First-principles data

compound  case  method  remark  result
polar orthorhombic (Pca21) HfO2 with La on 6.25% of the cation sites and compensating vacancies on 1.56% of the O sites  (001) film at -1% biaxial strain, one quasi-random Hf30La2O63 cell  r2SCAN+rVV10  not checked against measurements  unit-cell dimension a 5.211 Å; cell length b 4.993 Å; c lattice parameter 5.124 Å
zinc blende GaN with Sr on 8.33% of the cation sites and Sn on 8.33% of the cation sites  stress-free, one quasi-random Ga40Sr4Sn4N48 cell  r2SCAN meta-GGA  not checked against measurements  unit-cell dimension a 4.619 Å